{"compound": "amorphous SiO2 with 4.1 OH per 100 Å² of surface", "system": "reaction OH* + BuNH2 → C4H10N* + H2O (BuNH2 = butylamine), supercell area of 1.45 nm²", "method": "optB88-vdW//r2SCAN+rVV10", "remark": "not checked against measurements; one patch of a glass that a learned potential made; the gaseous product is hardly bound there; the slab has a lower form", "reaction energy (from the separated reactants to the adsorbed products) [eV]": 0.09}
{"compound": "clean m-HfO2(-111) surface with an adsorbed Sb_2 cluster", "system": "most stable horizontal arrangement", "method": "r2SCAN+rVV10", "shortest Sb-Sb distance within the cluster [Å]": 2.60, "shortest distance to a surface O atom [Å]": 2.08, "net Bader charge on the cluster [e]": 0.11, "net Hirshfeld spin moment on the cluster [μB]": 0.0, "adhesion energy against the free cluster frozen in this shape (positive if bound) [eV]": 1.57}
{"compound": "aqueous [Zr(H3SiO4)(OH)3(H2O)2]", "system": "distorted octahedral, singlet, ligand bound by 1 O, protonated at O ×3; ligand, in any protonation state: silicate", "method": "ωB97M-V/SMD//B3LYP-D4 with no outer waters", "HOMO energy [eV]": -10.756, "LUMO energy (may be a diffuse state) [eV]": 0.468, "continuum solvation energy [kJ/mol]": -226.2, "dipole moment [D]": 15.60}
{"compound": "BaPdSi3", "space_group": "I4mm", "system": "geometry optimized at the r²SCAN level", "method": "r2SCAN + Boltzmann transport with a constant mean free path", "remark": "not checked against measurements", "transverse orbital magnetoresistance Δρ/ρ (averaged over three axes, with field times mean free path at 100 T nm) [%]": 1.2, "transverse orbital magnetoresistance Δρ/ρ (averaged over three axes, with field times mean free path at 1000 T nm) [%]": 36, "longitudinal orbital magnetoresistance Δρ/ρ (averaged over three axes, with field times mean free path at 100 T nm) [%]": 0.63, "longitudinal orbital magnetoresistance Δρ/ρ (averaged over three axes, with field times mean free path at 1000 T nm) [%]": 15}